hydroxylated m-HfO2(-111) (2.3 terminal + 2.3 bridging OH nm⁻²) after 4.6 nm⁻² OH → F exchanges, one impact of a neutral 25 eV Ar atom, incident at 0° to the surface normal, trajectory 1.81 Å and 0.91 Å from two O atoms at depths of 0.2 Å and 1.0 Å below the top respectively, 0 K slab | PBEsol on r²SCAN geometries (remark: not checked against measurements; one trajectory, not a mean; too near zero to tell its sign) | lasting energy change (of the relaxed slab and whatever left it, at rest, over the untouched slab and the free projectile) 0.00 eV